First-principles data

reaction Al(Me-amd)* → Al* + Me-amd* on Al-terminated θ-CuAl2(001) precovered with 8.2 N per nm², 1.46 nm² cell, Me-amd: N,N'-dimethylacetamidinate; harmonic transition-state theory on RPBE//rev-vdW-DF2 (remark: the surface itself rearranges; the saddle has no imaginary mode on a rigid slab; the search may have missed a lower arrangement of the layer; may include a further rebuilding of the surface; the barrier may be too low, as DFT didn't follow the whole path; DFT didn't follow the whole path); log10(kf/s⁻¹) at 200 °C: -9.2; log10(kf/s⁻¹) at 300 °C: -5.8; log10(kf/s⁻¹) at 400 °C: -3.4
surface reaction NH3(ads) + F(ads) → NH2(ads) + HF(ads) on Mo(321); harmonic transition-state theory on r2SCAN+rVV10//rev-vdW-DF2 (remark: the same calculation in rev-vdW-DF2 missed its lab check on barriers); log10(kf/s⁻¹) at 200 °C, per site at unit coverages: 0.5; log10(kf/s⁻¹) at 300 °C, per site at unit coverages: 2.5; log10(kf/s⁻¹) at 400 °C, per site at unit coverages: 4.0; log10 of the site-normalized backward rate constant in s⁻¹ at unit coverages, 300 °C: 9.8